Crystal & Symmetry & Functional & Magnetic moment [μ_B/atom] \\
\hline
MnCuZn & #74 & GGA-PBE & 0.00 \\